Computed values

When the (001) facet of V4W3 (I4/mmm, No. 139) (10.6 Å film) is calculated with r2SCAN+SOC, the work function is 4.20 eV. We ran PBEsol on CSi2 (P2/m, No. 10) and found that its volume per atom is 12.7 Å3/atom. When the (10-10) facet of Mo2N3Ta (P-31m, No. 162) (8.6 Å film) is calculated with PBEsol, the DOS near EF (about ±0.2 eV) is 0.524 states/eV per atom. When a nanosheet of O2SrTl2 (R-3m, No. 166) (2 layers) is calculated with vdW-DF-cx, the energy of cleavage is 0.38 J m-2. We ran MACE-MPA-0 (machine-learned potential) on a neutral Co-on-Pt antisite defect in Co4Fe3Pt (I4/mmm, No. 139) (32-atom cell, from the pure elements) and found that its energy of formation is 0.45 eV. We ran PBEsol on Ba2MgP2 (Cmc21, No. 36) (remark: without LO-TO splitting) and found that its highest optical phonon frequency at Γ is 290 cm⁻¹. We ran MVS on a neutral missing F atom in CuF3 (P6322, No. 182) (24-atom cell) and found that its largest atomic spin magnetic moment is 1.084 μ_B. We ran HSE12s on a nanosheet of 16H polytype of CdI2 (P63mc, No. 186) (1 layer) and found that its electron affinity χ is 3.59 eV. When In2Al3P3S3 (Pmm2) is calculated with HSE06, the computed band-gap energy is 2.37 eV. When a neutral missing As atom in AlAs4BGa2 (P-42m, No. 111) (64-atom cell, from the pure elements) is calculated with PET-OMat-S (machine-learned potential), the energy of formation is 2.32 eV. When a neutral Ga vacancy (site 1 of 2) in MnRh4NiGa2 (P4/mmm) (32-atom cell, from the pure elements) is calculated with PBEsol, the energy of formation is 3.59 eV. We ran SOGGA11 on Hf2MnO3 (P-62c, No. 190) and found that its magnetization M is 0.54 μB/atom. When a neutral Zr-on-Ni antisite defect (6-fold site) in B2LaNi8Zr (P6/mmm, No. 191) (36-atom cell, from the pure elements) is calculated with PBEsol, the energy of formation is 0.28 eV. When the (110) facet of Li2O (Fm-3m, No. 225) (8.1 Å film) is calculated with HSE06, the mean nearest-neighbour distance is 1.930 Å, the slab thickness d between the centres of the outermost atoms is 6.380 Å and the shortest interatomic distance is 1.903 Å. We ran SevenNet-0 (machine-learned potential) on a neutral missing W atom (next to 6 Te) in STe3W2 (Pmn21, No. 31) (24-atom cell, from the pure elements) (remark: doubtful: it includes the strain energy of another functional's geometry) and found that its energy of formation is 0.80 eV. When Ag2Ba4N (P21/m, No. 11) is calculated with PBEsol (remark: without LO-TO splitting), the highest optical phonon frequency at Γ is 356 cm⁻¹.